DFT results

Formula, System, Theory, Remark, Result
otherwise H-covered Si(110), "band of the Si-H stretch of SiH bonded to three Si (3 modes per cell) at the reacting site after the step PH3(g) → PH2* + H* (at two bonded surface atoms (bare Si and bare Si)), 1.3 nm² cell", r2SCAN+rVV10, the product may have lower forms, min. harmonic freq. in the band 2143 cm⁻¹; max. harmonic freq. in the band 2167 cm⁻¹
α-cristobalite SiO2(101) with 4.9 single silanols per nm², "band of the Si-O stretch of OH bonded to Si (mixed with the bend of OH bonded to Si; motion of the slab's own bonds; 3 modes per cell) at the reacting site before the step O-H* + Mo(NtBu)2(NMe2)2 → O-Mo(NtBu)2(NMe2)* + HNMe2, 1.6 nm² cell", r2SCAN+rVV10, such values missed their lab check in r2SCAN+rVV10, min. harmonic freq. in the band 890 cm⁻¹; max. harmonic freq. in the band 922 cm⁻¹; harmonic wavenumber for polarization perpendicular to the surface 921 cm⁻¹; harmonic vibrational wavenumber for polarisation in the surface plane 905 cm⁻¹
fully passivated Ge(100)-2×1 with one OH on each dimer atom along one side of the row and one H on each along the other, "band of the symmetric N-C stretch of CH3 bonded to N (mixed with the rock of CH3 bonded to N; 3 modes per cell) at the reacting site after the step O-H* + Hf(NMe2)4 → O-Hf(NMe2)3* + HNMe2, cell area 1.3 nm²", r2SCAN+rVV10, the product may have lower forms, min. harmonic freq. in the band 948 cm⁻¹; max. harmonic freq. in the band 983 cm⁻¹
hydroxylated m-HfO2(-111) with 2.3 terminal and 2.3 bridging OH groups per nm², "band of the Hf-O stretch of OH bonded to Hf (mixed with the torsion of OH bonded to Hf; 2 modes per cell) at the reacting site before the step O-H* + HfI4 → O-HfI3* + HI, cell area 1.3 nm²", r2SCAN+rVV10, "such values missed their lab check in r2SCAN+rVV10; less sure, as it couples to atoms that were held", min. harmonic freq. in the band 518 cm⁻¹; max. harmonic freq. in the band 542 cm⁻¹; harmonic wavenumber for polarization perpendicular to the surface 541 cm⁻¹; harmonic vibrational wavenumber for polarisation in the surface plane 529 cm⁻¹
hydroxylated alpha-Al2O3 (0001) carrying 15.3 × 10¹⁴ bridging OH/cm², "band of the bend of OH bonded to two Al (3 modes per cell) at the reacting site after the step O-H* + SiCl4 → O-SiCl3* + HCl, cell area 1.4 nm²", r2SCAN+rVV10, "such values missed their lab check in r2SCAN+rVV10; the product may have lower forms; less sure, as it couples to atoms that were held", min. harmonic freq. in the band 853 cm⁻¹; max. harmonic freq. in the band 874 cm⁻¹; harmonic wavenumber for polarization perpendicular to the surface 867 cm⁻¹; harmonic vibrational wavenumber for polarisation in the surface plane 859 cm⁻¹
β-Si3N4(0001) with surface densities of 6.0 nm⁻² for NH2 and 6.0 nm⁻² for NH, "band of the bend of CH bonded to two C and Hf (the 4th highest in wavenumber of 5 such; 5 modes per cell) at the reacting site after the step N-H* + Hf(MeCp)2Me(OMe) → N-Hf(MeCp)2(OMe)* + CH4, cell area 1.5 nm²", r2SCAN+rVV10, such values missed their lab check in r2SCAN+rVV10; the product may have lower forms, min. harmonic freq. in the band 871 cm⁻¹; max. harmonic freq. in the band 965 cm⁻¹; harmonic wavenumber for polarization perpendicular to the surface 880 cm⁻¹; harmonic vibrational wavenumber for polarisation in the surface plane 896 cm⁻¹
hydroxylated β-Ga2O3(010) surface with 5.8 terminal and 5.8 bridging OH groups per nm², "band of the bend of OH bonded to Ga (the highest in wavenumber of 4 such; 2 modes per cell), cell area 1.4 nm²", r2SCAN+rVV10, such values missed their lab check in r2SCAN+rVV10; noisy force constants, min. harmonic freq. in the band 1017 cm⁻¹; max. harmonic freq. in the band 1027 cm⁻¹